Simulation summary

We ran r2SCAN+U+rVV10 on the (10-10) surface plane of hexagonal MoFeCl6 in No. 189 and found that its E_surf is 0.1 J m⁻².

When tetragonal Mn3Nb3C in No. 109 is calculated with r2SCAN, the net magnetization is 0.3 Bohr magnetons per atom.

When tetragonal AlZn3As3 in No. 119 is calculated with r2SCAN+rVV10, the cell volume per atom is 21 Å3/atom.

When Fe2Ni3Zn in Cmmm is calculated with r2SCAN, the E_f is -0.1 eV atom⁻¹.

We ran r2SCAN on Mn13Si2 in Cmmm and found that its cell volume per atom is 13 Å3/atom.

We ran r2SCAN on cubic Pd12VY3 in No. 229 and found that its net magnetization is 0.0 Bohr magnetons per atom.

When orthorhombic Mn5W4Ti in No. 65 is calculated with r2SCAN, the D_calc is 11.36 g cm⁻³, the energy above the lowest-energy combination of other phases is 92 meV per atom, the cohesive energy (E_coh) is 5.22 eV atom⁻¹ and the electronic density of states at the Fermi level N(E_F) is 0.68 per eV per atom.

We ran r2SCAN+rVV10 on orthorhombic SnPdS3 in No. 55 and found that its cell volume per atom is 24 Å3/atom.

We ran r2SCAN+rVV10 on Ag3AlP2 in Cmce and found that its net magnetization is 0.0 Bohr magnetons per atom.

We ran r2SCAN on Nb7Ge in F4132 and found that its net magnetization is 0.0 Bohr magnetons per atom.

We ran r2SCAN on WMo2N in Cmcm and found that its E_f is -0.2 eV atom⁻¹.

When Al3SiBC4 in R3m is calculated with HSE06, the calculated direct gap E_g^dir is 3.13 eV.

When tetragonal Cu5Se3 in No. 94 is calculated with r2SCAN+rVV10, the net magnetization is 0.0 Bohr magnetons per atom.

When tetragonal MnCdGeO4 in No. 91 is calculated with r2SCAN+U+rVV10, the calculated energy band gap is 0.7 eV.

When monoclinic NbCu2SbO6 in No. 12 is calculated with SCAN, the E_f is -1.6 eV atom⁻¹.

When triclinic Ga3P4 in No. 2 is calculated with r2SCAN+rVV10, the net magnetization is 0.0 Bohr magnetons per atom.

When orthorhombic CrF3 in No. 62 is calculated with r2SCAN+U, the D_calc is 3.58 g cm⁻³ and the energy above the lowest-energy combination of other phases is 35 meV per atom. Experiment gives CrF3 (R-3c) a density of 3.8 g/cm³ (288 to 298 K).

When orthorhombic IrRhMn2 in No. 65 is calculated with r2SCAN, the net magnetization is 0.0 Bohr magnetons per atom.

We ran r2SCAN+U on orthorhombic NiAl5O12H6 in No. 31 and found that its D_calc is 3.65 g cm⁻³ and its energy above the lowest-energy combination of other phases is 15 meV per atom.

When monoclinic SnCu2PS4F in No. 4 is calculated with r2SCAN+rVV10, the E_f is -0.7 eV atom⁻¹.

When tetragonal Mo5Si3 is calculated with r2SCAN, the E_f is -0.4 eV atom⁻¹. Measurements on it find a formation enthalpy of -67 kcal/mol (T1 tetragonal).

We ran r2SCAN on hexagonal IrMnCsH6 in No. 182 and found that its E_f is -0.3 eV atom⁻¹.

When orthorhombic V2SiO4 in No. 70 is calculated with r2SCAN, the cell volume per atom is 11 Å3/atom.

We ran r2SCAN on tetragonal VTaTi2N6 in No. 99 (remark: the magnetic order is undecided) and found that its highest magnetic moment on any atom is 0.15 μB, its magnetization is 0.03 T, its magnitude of the spin polarisation of the Fermi-level density of states is 53 % and its energy by which FM order is favored over the best competing order is 2 meV per magnetic atom.